Relaxed structures from a DFT study of Se on Si's site at the 90° Shockley partial in Si (Fd-3m)

They can include metastable forms and reference structures, such as a clean host or a free molecule. Learned potentials proposed many of the starting structures, and made any amorphous part.

The defect in the dipole's cell (SeSi575), relaxed in r2SCAN:
576
Lattice="18.8433 -18.9121 -0.0004 21.0148 18.9121 -0.0003 0 0 15.3992" pbc="T T T"
Si 16.462 -12.988 0.042
Si 23.086 -12.988 0.045
Si 18.676 -12.199 0.037
Si 25.257 -12.151 0.04
Si 11.932 -9.852 0.029
Si 18.642 -9.839 -0.001
Si 14.17 -9.049 -0.002
Si 9.705 -5.79 0.046
Si 30.74 3.379 0.049
Si 30.727 5.792 0.035
Si 32.955 6.662 0.043
Si 26.256 9.052 0.006
Si 21.784 9.853 -0.001
Si 28.495 9.854 0.031
Si 15.172 12.169 0.024
Si 21.754 12.212 0.034
Si 17.347 12.999 0.03
Si 23.97 12.999 0.045
Si 21.01 -16.15 0.095
Si 16.563 -15.347 0.078
Si 7.475 -6.658 0.05
Si 9.694 -3.373 0.068
Si 31.854 -2.943 0.06
Si 5.069 -2.748 0.104
Si 35.37 2.756 0.084
Si 8.645 2.899 0.129
Si 4.342 3.571 0.099
Si 17.255 15.35 0.076
Si 23.874 15.359 0.085
Si 19.43 16.161 0.083
Si 37.985 -0.39 0.151
Si 2.486 0.404 0.181
Si 35.745 0.405 0.189
Si 4.742 -0.392 0.255
Si 31.522 -0.657 0.356
Si 9.088 0.621 0.531
Si 11.355 0.63 1.427
Si 29.425 -0.561 1.486
Si 15.736 -0.396 1.697
Si 24.676 0.403 1.739
Si 13.146 -3.475 1.826
Si 19.896 -3.543 1.838
Si 26.493 -3.527 1.822
Si 28.716 -2.806 1.783
Si 15.446 -2.742 1.824
Si 22.134 -2.739 1.831
Si 22.406 -0.39 1.788
Si 17.997 0.395 1.764
Si 18.279 2.744 1.823
Si 24.961 2.75 1.849
Si 11.773 2.912 1.787
Si 27.261 3.473 1.818
Si 13.987 3.599 1.806
Si 20.514 3.552 1.838
Si 14.05 5.938 1.844
Si 15.294 -9.842 1.927
Si 21.955 -9.834 1.921
Si 28.521 -9.79 1.869
Si 17.526 -9.056 1.918
Si 24.152 -9.02 1.912
Si 30.739 -6.776 1.859
Si 17.558 -6.693 1.879
Si 24.183 -6.67 1.877
Si 13.083 -5.857 1.88
Si 19.791 -5.902 1.874
Si 26.391 -5.879 1.86
Si 20.626 5.911 1.873
Si 27.342 5.861 1.895
Si 16.257 6.705 1.868
Si 22.859 6.702 1.884
Si 9.685 6.805 1.863
Si 16.281 9.048 1.904
Si 22.896 9.065 1.919
Si 11.904 9.819 1.865
Si 25.129 9.847 1.931
Si 18.477 9.854 1.915
Si 17.7 -16.141 2.012
Si 19.896 -15.347 2.013
Si 13.095 -13.028 1.97
Si 19.791 -12.99 1.968
Si 15.32 -12.213 1.961
Si 21.988 -12.191 1.963
Si 10.815 -9.03 1.955
Si 10.826 -6.624 1.959
Si 32.923 -5.98 1.958
Si 6.319 -5.888 1.98
Si 32.872 -3.652 2.017
Si 6.246 -3.514 2.018
Si 35.005 -2.759 2.008
Si 8.466 -2.649 2.029
Si 31.965 2.627 1.984
Si 5.439 2.77 2.035
Si 34.181 3.511 1.998
Si 7.566 3.664 2.042
Si 7.508 5.996 1.97
Si 29.601 6.621 1.95
Si 29.61 9.029 1.956
Si 18.443 12.208 1.952
Si 25.107 12.219 1.965
Si 20.641 13.004 1.964
Si 20.54 15.36 2.005
Si 22.736 16.153 2.017
Si 1.419 -0.398 2.1
Si 34.709 -0.403 2.137
Si 39.028 0.411 2.087
Si 5.807 0.422 2.205
Si 32.448 0.301 2.251
Si 8.086 -0.311 2.391
Si 12.37 -0.304 3.422
Se 27.769 0.346 3.558
Si 14.663 0.406 3.597
Si 29.644 -3.741 3.724
Si 12.023 -2.647 3.743
Si 19.065 -0.401 3.698
Si 21.316 0.411 3.71
Si 14.992 2.75 3.723
Si 10.772 3.761 3.737
Si 18.636 -9.845 3.848
Si 25.226 -9.82 3.841
Si 14.165 -9.057 3.848
Si 20.85 -9.052 3.841
Si 27.421 -9.043 3.796
Si 14.194 -6.674 3.809
Si 20.876 -6.696 3.804
Si 27.425 -6.722 3.781
Si 29.641 -6.045 3.775
Si 16.448 -5.906 3.799
Si 23.09 -5.897 3.798
Si 16.546 -3.542 3.756
Si 23.177 -3.544 3.765
Si 18.807 -2.754 3.758
Si 25.405 -2.778 3.754
Si 25.47 -0.427 3.768
Si 21.594 2.761 3.764
Si 28.358 2.776 3.796
Si 17.215 3.54 3.751
Si 23.852 3.554 3.771
Si 17.321 5.896 3.788
Si 23.963 5.916 3.807
Si 10.778 6.067 3.776
Si 12.997 6.744 3.774
Si 19.535 6.7 3.802
Si 26.219 6.678 3.818
Si 13.002 9.064 3.79
Si 19.57 9.059 3.836
Si 15.2 9.835 3.834
Si 21.785 9.852 3.848
Si 21.009 -16.151 3.946
Si 16.556 -15.352 3.929
Si 16.457 -12.993 3.892
Si 23.084 -12.99 3.895
Si 18.671 -12.204 3.887
Si 25.255 -12.154 3.888
Si 11.925 -9.862 3.879
Si 7.475 -6.658 3.899
Si 9.705 -5.79 3.896
Si 9.695 -3.373 3.917
Si 31.755 -2.849 3.923
Si 35.361 2.75 3.936
Si 30.744 3.34 3.899
Si 4.341 3.569 3.949
Si 30.706 5.776 3.886
Si 32.946 6.646 3.89
Si 26.253 9.058 3.852
Si 28.494 9.853 3.88
Si 15.172 12.168 3.875
Si 21.755 12.212 3.884
Si 17.345 13.001 3.882
Si 23.97 12.999 3.895
Si 17.25 15.353 3.926
Si 23.874 15.359 3.936
Si 19.426 16.161 3.937
Si 5.07 -2.748 3.955
Si 37.964 -0.392 4.022
Si 2.485 0.403 4.034
Si 8.646 2.899 3.979
Si 31.223 -0.553 4.129
Si 4.742 -0.392 4.106
Si 35.713 0.399 4.069
Si 9.091 0.621 4.381
Si 11.359 0.63 5.277
Si 29.03 -0.568 5.369
Si 15.735 -0.397 5.548
Si 28.617 -2.881 5.614
Si 17.994 0.394 5.619
Si 11.774 2.912 5.636
Si 28.52 -9.791 5.717
Si 30.738 -6.782 5.704
Si 17.553 -6.697 5.73
Si 24.158 -6.696 5.728
Si 13.083 -5.858 5.73
Si 19.785 -5.906 5.726
Si 26.364 -5.931 5.707
Si 26.415 -3.594 5.69
Si 13.146 -3.476 5.676
Si 19.886 -3.547 5.691
Si 15.445 -2.743 5.675
Si 22.119 -2.742 5.692
Si 22.317 -0.387 5.666
Si 24.536 0.439 5.695
Si 18.277 2.743 5.674
Si 24.928 2.771 5.708
Si 27.23 3.506 5.739
Si 13.988 3.598 5.657
Si 20.511 3.551 5.693
Si 14.051 5.937 5.694
Si 20.625 5.91 5.724
Si 27.326 5.883 5.747
Si 16.257 6.703 5.718
Si 22.858 6.703 5.737
Si 9.685 6.804 5.712
Si 11.904 9.814 5.714
Si 13.086 -13.03 5.822
Si 19.786 -12.995 5.818
Si 15.314 -12.217 5.81
Si 21.983 -12.199 5.813
Si 15.29 -9.846 5.777
Si 21.944 -9.846 5.771
Si 17.522 -9.06 5.768
Si 10.813 -9.032 5.805
Si 24.14 -9.039 5.763
Si 10.826 -6.625 5.808
Si 32.91 -5.959 5.79
Si 6.32 -5.888 5.829
Si 32.845 -3.619 5.838
Si 34.174 3.509 5.847
Si 7.508 5.996 5.819
Si 29.594 6.619 5.806
Si 16.281 9.047 5.753
Si 29.609 9.027 5.805
Si 22.896 9.066 5.77
Si 25.129 9.848 5.782
Si 18.477 9.854 5.765
Si 18.443 12.209 5.802
Si 25.108 12.219 5.814
Si 20.641 13.003 5.814
Si 17.696 -16.145 5.862
Si 19.892 -15.351 5.863
Si 6.248 -3.515 5.866
Si 34.987 -2.758 5.852
Si 8.468 -2.649 5.878
Si 39.025 0.408 5.943
Si 31.951 2.634 5.86
Si 5.44 2.77 5.885
Si 7.567 3.664 5.891
Si 20.539 15.359 5.855
Si 22.735 16.152 5.867
Si 1.418 -0.4 5.954
Si 34.584 -0.417 5.979
Si 32.264 0.271 6.068
Si 5.81 0.423 6.054
Si 8.089 -0.311 6.239
Si 12.371 -0.304 7.274
Si 27.953 0.337 7.315
Si 25.688 -0.394 7.525
Si 14.664 0.405 7.451
Si 27.422 -9.047 7.647
Si 27.424 -6.728 7.633
Si 29.639 -6.038 7.611
Si 23.091 -5.891 7.649
Si 29.641 -3.728 7.566
Si 16.544 -3.543 7.609
Si 23.186 -3.535 7.619
Si 18.803 -2.754 7.615
Si 25.403 -2.742 7.602
Si 12.024 -2.647 7.593
Si 19.043 -0.401 7.567
Si 21.28 0.415 7.596
Si 14.993 2.749 7.575
Si 28.38 2.663 7.626
Si 21.586 2.763 7.622
Si 17.215 3.537 7.603
Si 23.844 3.562 7.641
Si 10.772 3.761 7.587
Si 17.322 5.892 7.637
Si 10.778 6.067 7.625
Si 12.997 6.744 7.624
Si 13.001 9.064 7.64
Si 16.453 -12.994 7.741
Si 23.084 -12.991 7.744
Si 18.668 -12.205 7.736
Si 25.256 -12.156 7.738
Si 11.927 -9.856 7.729
Si 18.635 -9.845 7.698
Si 25.225 -9.823 7.692
Si 14.166 -9.053 7.698
Si 20.849 -9.052 7.691
Si 7.476 -6.658 7.749
Si 14.194 -6.672 7.66
Si 20.878 -6.694 7.655
Si 16.448 -5.906 7.651
Si 9.706 -5.79 7.746
Si 30.714 5.787 7.741
Si 23.959 5.922 7.665
Si 19.536 6.699 7.653
Si 26.214 6.686 7.679
Si 32.946 6.657 7.742
Si 19.571 9.057 7.685
Si 26.252 9.063 7.706
Si 15.196 9.844 7.676
Si 21.786 9.851 7.699
Si 28.495 9.854 7.731
Si 15.164 12.181 7.711
Si 21.757 12.211 7.733
Si 17.341 13.004 7.728
Si 23.972 12.998 7.744
Si 21.01 -16.152 7.795
Si 16.551 -15.354 7.777
Si 9.696 -3.373 7.767
Si 31.774 -2.88 7.79
Si 5.072 -2.749 7.803
Si 35.353 2.75 7.784
Si 8.647 2.9 7.829
Si 30.723 3.37 7.751
Si 4.342 3.569 7.799
Si 17.241 15.356 7.772
Si 23.877 15.357 7.783
Si 19.419 16.161 7.782
Si 37.928 -0.395 7.856
Si 2.493 0.404 7.88
Si 35.654 0.391 7.894
Si 4.747 -0.392 7.954
Si 31.297 -0.601 8.127
Si 9.091 0.621 8.23
Si 29.05 -0.609 9.122
Si 11.358 0.631 9.127
Si 15.73 -0.396 9.408
Si 26.432 -3.582 9.524
Si 13.146 -3.475 9.528
Si 19.893 -3.543 9.543
Si 28.646 -2.892 9.479
Si 15.445 -2.743 9.529
Si 22.127 -2.736 9.542
Si 22.388 -0.386 9.497
Si 17.987 0.396 9.486
Si 24.643 0.411 9.471
Si 18.275 2.745 9.53
Si 24.96 2.755 9.549
Si 11.773 2.913 9.487
Si 13.987 3.598 9.507
Si 14.05 5.937 9.544
Si 15.293 -9.842 9.627
Si 21.947 -9.844 9.621
Si 28.52 -9.793 9.569
Si 17.524 -9.057 9.619
Si 24.142 -9.036 9.612
Si 30.734 -6.774 9.55
Si 17.556 -6.694 9.581
Si 24.164 -6.692 9.577
Si 32.917 -5.979 9.645
Si 13.083 -5.856 9.581
Si 19.788 -5.902 9.577
Si 26.369 -5.921 9.554
Si 27.261 3.49 9.555
Si 20.509 3.553 9.551
Si 20.624 5.912 9.578
Si 27.334 5.868 9.594
Si 16.257 6.703 9.563
Si 22.856 6.706 9.594
Si 9.686 6.802 9.563
Si 16.282 9.046 9.593
Si 22.896 9.067 9.623
Si 11.902 9.819 9.56
Si 18.478 9.854 9.612
Si 25.128 9.85 9.636
Si 18.444 12.207 9.646
Si 17.696 -16.144 9.708
Si 19.893 -15.35 9.71
Si 13.09 -13.022 9.672
Si 19.787 -12.994 9.667
Si 15.317 -12.212 9.661
Si 21.984 -12.198 9.662
Si 10.814 -9.028 9.656
Si 10.826 -6.623 9.659
Si 6.32 -5.888 9.679
Si 32.857 -3.647 9.703
Si 6.248 -3.515 9.716
Si 34.989 -2.76 9.707
Si 8.468 -2.649 9.728
Si 31.955 2.653 9.707
Si 5.44 2.769 9.734
Si 34.179 3.518 9.699
Si 7.567 3.664 9.741
Si 7.508 5.995 9.67
Si 29.596 6.626 9.657
Si 29.61 9.031 9.657
Si 25.108 12.22 9.666
Si 20.642 13.002 9.66
Si 20.541 15.358 9.697
Si 22.738 16.151 9.712
Si 1.415 -0.4 9.789
Si 39.021 0.408 9.768
Si 34.612 -0.414 9.857
Si 5.813 0.423 9.903
Si 32.319 0.307 10.005
Si 8.09 -0.311 10.089
Si 12.366 -0.304 11.126
Si 28.06 0.313 11.153
Si 25.763 -0.392 11.347
Si 14.656 0.407 11.304
Si 29.654 -3.737 11.43
Si 25.431 -2.735 11.446
Si 12.022 -2.647 11.444
Si 19.08 -0.4 11.412
Si 21.338 0.409 11.433
Si 14.99 2.751 11.426
Si 10.771 3.762 11.438
Si 18.64 -9.841 11.548
Si 25.227 -9.82 11.542
Si 14.17 -9.049 11.548
Si 20.855 -9.047 11.541
Si 27.423 -9.043 11.497
Si 14.197 -6.668 11.51
Si 20.886 -6.688 11.505
Si 27.427 -6.722 11.482
Si 29.646 -6.043 11.47
Si 16.452 -5.903 11.501
Si 23.101 -5.883 11.498
Si 16.549 -3.54 11.46
Si 23.208 -3.527 11.465
Si 18.811 -2.751 11.465
Si 28.401 2.656 11.458
Si 21.604 2.76 11.469
Si 17.211 3.542 11.455
Si 23.865 3.549 11.48
Si 17.319 5.899 11.489
Si 23.968 5.912 11.511
Si 10.777 6.067 11.477
Si 12.995 6.746 11.472
Si 19.534 6.702 11.504
Si 26.223 6.678 11.523
Si 13 9.067 11.488
Si 19.569 9.06 11.535
Si 15.203 9.825 11.522
Si 21.01 -16.151 11.643
Si 16.56 -15.348 11.627
Si 16.46 -12.989 11.59
Si 23.084 -12.99 11.594
Si 18.674 -12.201 11.586
Si 25.256 -12.154 11.588
Si 11.931 -9.851 11.579
Si 7.475 -6.657 11.6
Si 9.705 -5.79 11.596
Si 9.695 -3.373 11.618
Si 31.79 -2.893 11.646
Si 35.365 2.758 11.633
Si 30.734 3.38 11.603
Si 4.341 3.569 11.648
Si 30.721 5.794 11.59
Si 32.952 6.663 11.593
Si 26.255 9.058 11.555
Si 21.784 9.853 11.55
Si 28.494 9.856 11.581
Si 15.179 12.154 11.555
Si 21.755 12.212 11.583
Si 17.348 12.998 11.575
Si 23.97 12.998 11.595
Si 17.258 15.35 11.617
Si 23.875 15.358 11.633
Si 19.432 16.16 11.627
Si 5.071 -2.749 11.652
Si 37.969 -0.393 11.7
Si 2.488 0.404 11.722
Si 35.719 0.404 11.739
Si 8.645 2.9 11.679
Si 4.744 -0.392 11.799
Si 31.343 -0.613 12.018
Si 9.088 0.621 12.082
Si 29.093 -0.599 13.02
Si 11.354 0.631 12.979
Si 28.671 -2.884 13.341
Si 15.737 -0.396 13.251
Si 22.443 -0.385 13.345
Si 17.999 0.396 13.322
Si 24.723 0.402 13.32
Si 11.772 2.913 13.337
Si 28.52 -9.788 13.42
Si 30.741 -6.778 13.406
Si 17.562 -6.69 13.43
Si 24.172 -6.685 13.426
Si 13.084 -5.855 13.43
Si 19.796 -5.898 13.426
Si 26.378 -5.912 13.406
Si 26.453 -3.573 13.375
Si 13.146 -3.474 13.377
Si 19.906 -3.538 13.391
Si 15.445 -2.742 13.376
Si 22.145 -2.732 13.388
Si 18.279 2.745 13.375
Si 24.982 2.75 13.394
Si 27.281 3.479 13.396
Si 13.985 3.601 13.357
Si 20.516 3.551 13.393
Si 14.049 5.94 13.394
Si 20.627 5.91 13.425
Si 27.343 5.859 13.439
Si 16.255 6.706 13.418
Si 22.861 6.7 13.438
Si 9.684 6.806 13.414
Si 11.904 9.818 13.413
Si 13.1 -13.015 13.521
Si 19.79 -12.991 13.517
Si 15.325 -12.207 13.511
Si 21.987 -12.195 13.513
Si 15.298 -9.837 13.477
Si 21.951 -9.84 13.471
Si 17.529 -9.053 13.468
Si 10.815 -9.027 13.506
Si 24.146 -9.03 13.463
Si 10.827 -6.622 13.509
Si 32.934 -6.01 13.483
Si 6.319 -5.888 13.53
Si 32.901 -3.691 13.528
Si 35.015 -2.766 13.549
Si 34.193 3.527 13.549
Si 7.507 5.997 13.52
Si 29.6 6.629 13.505
Si 16.28 9.049 13.451
Si 29.611 9.032 13.506
Si 22.897 9.064 13.471
Si 25.13 9.845 13.484
Si 18.477 9.854 13.464
Si 18.444 12.207 13.499
Si 25.107 12.217 13.516
Si 20.641 13.003 13.512
Si 17.701 -16.141 13.559
Si 19.897 -15.347 13.56
Si 6.246 -3.515 13.567
Si 8.466 -2.649 13.578
Si 1.427 -0.398 13.64
Si 39.041 0.412 13.621
Si 31.975 2.661 13.553
Si 5.438 2.77 13.584
Si 7.566 3.664 13.591
Si 20.541 15.359 13.551
Si 22.737 16.152 13.564
Si 34.686 -0.412 13.682
Si 32.433 0.327 13.818
Si 5.805 0.422 13.753
Si 8.084 -0.311 13.939
Si 12.368 -0.304 14.973
Si 28.167 0.289 15.097
Si 14.66 0.407 15.148
Si 25.837 -0.396 15.224
Si 27.425 -9.032 15.349
Si 27.435 -6.709 15.336
Si 29.654 -6.028 15.323
Si 16.452 -5.903 15.349
Si 23.106 -5.879 15.348
Si 29.685 -3.718 15.288
Si 16.55 -3.54 15.306
Si 23.217 -3.523 15.314
Si 18.811 -2.751 15.308
Si 25.443 -2.729 15.297
Si 12.022 -2.647 15.293
Si 19.081 -0.4 15.251
Si 21.34 0.407 15.26
Si 28.418 2.646 15.305
Si 14.991 2.751 15.273
Si 21.605 2.758 15.314
Si 17.213 3.541 15.301
Si 23.868 3.545 15.318
Si 10.77 3.762 15.287
Si 17.32 5.897 15.338
Si 10.777 6.067 15.326
Si 12.996 6.746 15.324
Si 13 9.067 15.341
Si 25.23 -9.816 15.392
Si 20.857 -9.044 15.391
Si 14.197 -6.669 15.359
Si 20.891 -6.686 15.354
Si 23.969 5.908 15.359
Si 19.535 6.701 15.351
Si 26.226 6.668 15.368
Si 19.569 9.059 15.385
Si 15.2 9.836 15.382
